Task: estimate the r2SCAN result for the Σ65 (740)[001] symmetric tilt grain boundary in fcc Cu.
Answer: shortest Cu-Cu distance 2.27 Å